First-principles data

Calculations on free holes in ordered Mg$_{0.25}$Hg$_{0.5}$Cd$_{0.25}$S [No. 121] with r²SCAN + spin-orbit coupling (remark: The undoped crystal's own electrons and holes change the coefficient by 10 μV/K or more up to 10¹⁸ per cm³ at 900 K, and the second set's often at heavier doping and lower temperature too. Those values hang on the gap, and on giving electrons and holes the same relaxation time. r2SCAN usually makes a gap too narrow. HSE06 gives these bands a gap of 1.74 eV) yield an absolute Seebeck coefficient S(T = 600 K) at doping level N = 1e+18 cm⁻³ of 696 μV/K, an absolute Seebeck coefficient S(T = 600 K) at doping level N = 1e+19 cm⁻³ of 498 μV/K, an absolute Seebeck coefficient S(T = 600 K) at doping level N = 1e+20 cm⁻³ of 304 μV/K and an absolute Seebeck coefficient S(T = 600 K) at doping level N = 1e+21 cm⁻³ of 134 μV/K. Calculations on RhTh [No. 63] with PBEsol + spin-orbit coupling yield a Drude plasma energy of 5.0 eV, a Fermi velocity v$_{F}$ (rms) of 0.59 ×10⁶ m/s, an Allen–Dynes logarithmically averaged phonon energy of 8.9 meV, a coupling-weighted RMS phonon energy of 11 meV, a λ⟨ω²⟩ of 42 meV² and a λ-weighted median phonon energy of 9.5 meV. With HSE06 + spin-orbit coupling, we obtain for CuInSTe [No. 24] an intrinsic Seebeck coefficient at 600 K with DOS scattering of -585 μV/K and an intrinsic Seebeck coefficient at 900 K with DOS scattering of -401 μV/K. Calculations on MgO$_{8}$Ti$_{4}$ [No. 1] with r²SCAN+U and HSE06 (remark: signs depend on the cell's orientation) yield a piezoelectric tensor component e$_{31}$ of 0.09 C/m², a piezoelectric tensor component e$_{32}$ of 0.08 C/m², a piezoelectric tensor component e$_{33}$ of -0.08 C/m², a piezoelectric tensor component e$_{34}$ of 0.14 C/m², a piezoelectric tensor component e$_{35}$ of -0.25 C/m² and a piezoelectric tensor component e$_{36}$ of -0.11 C/m². With r2SCAN, we obtain for NdO$_{19}$Ta$_{7}$ [No. 188] (remark: without LO-TO splitting) a highest phonon wavenumber at q = 0 (without LO–TO splitting) of 990 cm⁻¹. Calculations on scheelite-type CrO$_{4}$Sr (at a temperature of 300 K) with r2SCAN yield a phonon frequency below which 50% of the heat is carried of 68 cm⁻¹ and a phonon frequency below which 90% of the heat is carried of 182 cm⁻¹. With r2SCAN, we obtain for YScPt2Ga2 [P-3m1] a ρ (I ∥ a) at room temperature of 31 micro-ohm cm and an electrical resistivity along the c axis at room temperature of 28 micro-ohm cm. With HSE06 + spin-orbit coupling, we obtain for free holes in RbF·H$_{2}$O [No. 62] (remark: The holes are so heavy that they may hop rather than move in bands, which the calculation assumes) a maximum PF/τ at room temperature of 6.6 ×10¹⁰ W/(m K² s), a maximum PF/τ at 600 K of 6.5 ×10¹⁰ W/(m K² s) and a maximum PF/τ at 900 K of 5.5 ×10¹⁰ W/(m K² s). Calculations on LaAs2 [P21/c] (at 600 K) with r²SCAN+rVV10 yield an ω at 50% κ$_{ph}$ accumulation (100 nm grains) of 58 cm⁻¹ and an ω at 90% κ$_{ph}$ accumulation (100 nm grains) of 114 cm⁻¹. Calculations on conduction electrons in BiO$_{4}$Y [No. 88] with r²SCAN + spin-orbit coupling yield a maximum PF/τ at room temperature of 2.5 ×10¹⁰ W/(m K² s), a maximum PF/τ at 600 K of 6.6 ×10¹⁰ W/(m K² s) and a maximum PF/τ at 900 K of 12 ×10¹⁰ W/(m K² s). Calculations on conduction electrons in BiNbO$_{4}$ [No. 88] with r²SCAN + spin-orbit coupling yield an absolute Seebeck coefficient S(T = 600 K) at doping level N = 1e+18 cm⁻³ of -801 μV/K, an absolute Seebeck coefficient S(T = 600 K) at doping level N = 1e+19 cm⁻³ of -602 μV/K, an absolute Seebeck coefficient S(T = 600 K) at doping level N = 1e+20 cm⁻³ of -404 μV/K and an absolute Seebeck coefficient S(T = 600 K) at doping level N = 1e+21 cm⁻³ of -206 μV/K. Calculations on the In 3d photoelectron line of Ba$_{2}$InO$_{6}$Pt [No. 166] (reference: indium, in space group 139) with r2SCAN yield a binding energy with respect to E$_{F}$ of 442.54 eV, a core-level binding energy shift of -1.36 eV, an initial-state BE shift of -2.27 eV and a core-hole screening contribution to the binding energy shift of 0.92 eV. With r2SCAN, we obtain for Bi$_{2}$ClEuO$_{4}$ [No. 123] (at a temperature of 300 K) a third-order force as a percentage of the second-order force for classical thermal displacements of 15, a percentage share of four-phonon interactions in the scattering of heat-conducting phonons of 10 and a percentage of κ$_{lat}$ carried by phonon coherences of 3. Calculations on FeMnNiS$_{3}$ [No. 11] with r²SCAN+rVV10 yield a ⟨ω$_{ph}$⟩ of 210 cm⁻¹, a θ$_{D}$ (from mean phonon frequency) of 404 K, a largest phonon band gap of 14 cm⁻¹, a ZPE of 39.1 meV/atom and a gravimetric heat capacity at constant volume (298 K) of 0.511 J/(g K). With r2SCAN, we obtain for Cr$_{4}$CuGeS$_{8}$ [No. 216] a mean on-site interatomic force constant (IFC) for Cu of 66 N/m, a mean on-site interatomic force constant (IFC) for Cr of 192 N/m, a mean on-site interatomic force constant (IFC) for Ge of 150 N/m and a mean on-site interatomic force constant (IFC) for S of 144 N/m. Calculations on AgAsGa$_{2}$Se$_{2}$ [No. 119] with r²SCAN+rVV10 yield a calculated band gap E$_{g}$ of 0.4 eV.